Simulation summary

We ran DFT-PBE on the Zn_Ga defect in AlGaNP [No. 160] (1-in-7 replacement) and found that its ΔE_sub is 0.3 eV. When the Cl_O defect (site 1 of 2) in Ca2Cu3O6Sr [No. 10] (1-in-12 replacement) is calculated with DFT-r2SCAN, the ΔE_sub is 1.9 eV. We ran SevenNet-0+D3(BJ) (machine-learned potential) on the Fe_Mo defect in 2H-MoSe2 (1-in-8 replacement) and found that its ΔE_sub is 2.0 eV. We ran vdW-DF2 on O substituting for C (site 2 of 3) in Ti8C5 [R-3m] (1 in 10) (remark: doubtful: it includes the strain energy of another functional's geometry) and found that its ΔE_sub is -4.2 eV. We ran PET-OMat-S (machine-learned potential) on Co substituting for Cu in AgCuS [Cmcm] (under +1.5% of biaxial strain in the (001) plane, 1 in 8) and found that its ΔE_sub is 0.9 eV. When the Bi_Si defect (site 1 of 6) in AuBaLaSi3 [No. 38] (1-in-12 replacement) is calculated with DFT-PBE (remark: doubtful: it includes the strain energy of another functional's geometry), the ΔE_sub is 0.4 eV. We ran PBE+D3(BJ) on the Si_Bi defect in BiSbTe3 [No. 160] (1-in-7 replacement) and found that its ΔE_sub is 1.1 eV. We ran PET-OMat-S (machine-learned potential) on the Bi_Sn defect in N2SnSr [No. 129] (1-in-8 replacement) and found that its ΔE_sub is 2.1 eV. We ran DFT-r2SCAN on the In_Sn defect (next to 6 S) in S7SeSn3Ti [No. 8] (1-in-6 replacement) and found that its ΔE_sub is 0.4 eV. We ran DFT-PBE on the Bi_Sb defect in CaMn2Sb2 [No. 164] (1-in-12 replacement) and found that its ΔE_sub is 0.6 eV. We ran DFT-r2SCAN on Al substituting for Hg in LaHg [P4/mmm] (under +3% of biaxial strain in the (001) plane, 1 in 16) and found that its ΔE_sub is 0.4 eV. We ran MACE-MPA-0 (machine-learned potential) on the Mg_Y defect (site 2 of 2) in LuO6ScY2 [No. 156] (1-in-8 replacement) and found that its ΔE_sub is 3.4 eV.